Calculated properties

With r²SCAN, we obtain for Al32O in Pm-3m (no spin) a volume of 15.6 Å^3/atom.
Calculations on Sc2Ti2O7 in C2/m with r2SCAN+rVV10 yield a volume of 13.0 Å^3/atom.
Calculations on Cs$_{12}$BiHg$_{12}$Sb$_{11}$Se$_{36}$ in Cm, monoclinic with HSEsol yield a volume of 31.9 Å^3/atom.
Calculations on CaCuVO$_4$ in Cmcm, orthorhombic with r²SCAN yield a volume of 12.8 Å^3/atom.